Simulation summary

1. Na2La2Mn2AlO10 in I4/mmm: r2SCAN meta-GGA E_f -2.58 eV atom⁻¹
2. Ag2 Hg1 Sn1 Te4 in P4̄2m: r2SCAN+rVV10 E_f -0.12 eV atom⁻¹